First-principles data

Task: estimate the r2SCAN result for Ba4AgAu3 (Pm).
Answer: shortest Ag–Au distance 3.00 angstrom, Au–Au nearest-neighbor distance 3.15 angstrom and shortest Ba–Au distance 3.39 angstrom